Task: estimate the optB88-vdW//rev-vdW-DF2 result for IrOCp adsorbed on Ir(100) (remark: the same calculation in rev-vdW-DF2 missed its lab check; an adsorbate's ring lies on the surface, and has nearly left its metal; some starts fell apart, so it may be short-lived).
Answer: E_form using solid Ir and CH₄, H₂O and H₂ gases as references 4.48 eV